[RPBE//rev-vdW-DF2] SiH3OCH(CH3)2 on Si-terminated C54-TiSi2(111) (remark: the same calculation in rev-vdW-DF2 missed its lab check): adsorption energy E_ads (negative = bound) = 0.22 eV, formation energy referenced to gas-phase CH4, H2O, SiH4 and H2 = 2.33 eV